Computed values

PBEsol gives the band of the Si-O stretch of OH bonded to Hf and Si (one mode per cell) at the reacting site after the step O-HfCl3* + MeOH → O-HfCl2(OMe)* + HCl (earlier: HfCl4 binds at O-H and loses Cl as HCl) on low-cristobalite SiO<sub>2</sub>(101) (single-silanol coverage: 4.9 nm⁻²) (in-plane cell area of 1.6 nm²) (remark: not checked against measurements; the product may have lower forms; rough, from few k-points) an infrared band strength per cell, summed over the two in-plane axes of 200 km/mol.